DFT results

1. hydrogen-passivated Si(100)-2×1 surface with one H bonded to each dimer Si atom, reaction Si-H* + Zr(NMe2)4 → Si-NMe2* + ZrH(NMe2)3 (ligand's swap with surface hydrogen), 1.18 nm² cell: r2SCAN+rVV10 final-state Si–N bond length (new bond) 1.73 Å